Calculated properties

ordered BaZn<sub>0.5</sub>Cd<sub>1.5</sub>Ge<sub>2</sub> [#21], with the lattice vectors of Ba<sub>2</sub>MgCd<sub>3</sub>Ge<sub>4</sub>; PET-MAD-S 1.6 (machine-learned potential); lowest optical phonon at the zone centre (negative if imaginary): 28.51 cm⁻¹
Ga<sub>3</sub>SbTe<sub>2</sub> [#164]; PET-OMat-S (machine-learned potential); lowest optical phonon at the zone centre (negative if imaginary): 46.22 cm⁻¹
Mo<sub>6</sub>RhAl [#200]; r2SCAN; density: 9.648 g/cm³; mean distance to the nearest neighbour: 2.531 Å; lattice constant a: 4.952 Å; mean distance from the Rh site to its 12 nearest neighbours: 2.774 Å
POF [#33]; PET-OMat-S+D3(BJ) (machine-learned potential) (remark: without LO-TO splitting); highest zone-center phonon frequency: 920 cm-1
PbBr<sub>3</sub> [#12], applied [100]–[010] shear of +3.38%; rVV10; energy relative to the unstrained cell: 1.282 meV/atom; shear stress: 0.356 GPa
CdB [#166]; r2SCAN; density of states within about 0.2 eV of the Fermi level: 0.285 states/eV per atom; mean Fermi velocity: 9.434 10⁵ m/s
ordered CdSn<sub>0.5</sub>Ge<sub>0.5</sub>P<sub>2</sub> [#82]; HSE06; calculated band gap: 1.41 eV
LiNaO [#129]; PBEsol; formation energy: -1.27 eV/atom
ordered Hf<sub>0.5</sub>Ti<sub>0.5</sub>S<sub>3</sub> [#6]; r2SCAN+D3(BJ); volume: 19.4 Å³/atom
MoAu5 [Cmmm]; PBEsol (remark: not the ground state); volume: 16.9 Å³/atom
Zr<sub>2</sub>SiAsTe<sub>2</sub> [#115]; r2SCAN+rVV10; volume: 23.3 Å³/atom
HfSe [#216]; LDA; calculated band gap: 0.00 eV